crystal & symmetry & system & theory & result \\
\hline
molybdic anhydride-II & P2$_1$/m & uniaxial strain ε = +0.8% along [010] & rVV10 & longest Mo–neighbour distance in the first coordination sphere 1.967 Å; average lateral strain -0.391 % \\
orthorhombic MoO$_6$Zr & Pmm2 & -3% biaxial strain parallel to (100) & DFT (PBEsol) & longest Mo–neighbour distance in the first coordination sphere 1.948 Å; (100) out-of-plane strain 0.456 % \\
NbMo & Cmmm & -1.5% biaxial strain in the (100) plane & r2SCAN meta-GGA & longest Mo–neighbour distance in the first coordination sphere 2.789 Å; (100) out-of-plane strain 1.161 % \\
WMoO6 & Pm & +1.2% uniaxial strain along [010] & rVV10 & longest Mo–neighbour distance in the first coordination sphere 2.118 Å; average lateral strain -0.597 % \\